Q: What does OFR2 give for Y<sub>6</sub>In<sub>2</sub>CN (P4/mmm, #123)?
A: The mean density of states in a window of roughly ±0.2 eV centred on E<sub>F</sub> is 0.330 states/eV per atom.

Q: What does r²SCAN give for NaLiRaSnSe<sub>4</sub> (I-4, #82)?
A: The V/N is 29.5 Å3/atom.

Q: What does HSE06 give for TiMo<sub>2</sub>Cu (P4mm, #99) (remark: doubtful: it includes the strain energy of another functional's geometry)?
A: The E<sub>form</sub> is 0.06 eV atom⁻¹.

Task: estimate the r²SCAN result for Mo<sub>3</sub>CoNi<sub>2</sub>Si<sub>3</sub> (P3m1, #156) (remark: doubtful).
Answer: mean density of states in a window of roughly ±0.2 eV centred on E<sub>F</sub> 0.619 states/eV per atom

Q: What does r²SCAN give for CaMgTi<sub>2</sub>O<sub>6</sub> (Pmn2<sub>1</sub>, #31) (remark: doubtful)?
A: The effective mass of electrons is 1.26 m_0.

Task: estimate the HSE06 result for In3AsSb2 (P-3m1) (-0.8% uniaxial strain along [0001]).
Answer: mean density of states in a window of roughly ±0.4 eV centred on E<sub>F</sub> 0.427 states/eV per atom

Task: estimate the r²SCAN result for Sr<sub>2</sub>LuBiO<sub>6</sub> (C2/m, #12) (biaxially strained by +0.8% in the (010) plane).
Answer: V/N 14.8 Å3/atom

Q: What does SevenNet-0 (machine-learned potential) give for ZnCd<sub>5</sub>Se<sub>3</sub>Te<sub>3</sub> (Pm, #6)?
A: The bulk modulus K is 39 GPa.

Task: estimate the vdW-DF-C09 result for Cu<sub>3</sub>In<sub>2</sub>Ag (Amm2, #38).
Answer: mean density of states in a window of roughly ±0.2 eV centred on E<sub>F</sub> 0.248 states/eV per atom

Q: What does AM05 give for Zn4Ag3 (I4/mmm)?
A: The mean density of states in a window of roughly ±0.2 eV centred on E<sub>F</sub> is 0.221 states/eV per atom.

Task: estimate the r2SCAN+D3(BJ) result for C<sub>7</sub>H<sub>8</sub>O<sub>2</sub>Se (P-1, #2) (remark: doubtful).
Answer: directionally averaged hole effective mass (harmonic mean) 2.639 m_0

Task: estimate the PBEsol result for ReS3Se3V2 (Cm).
Answer: total magnetic moment per atom 0.08 μB per atom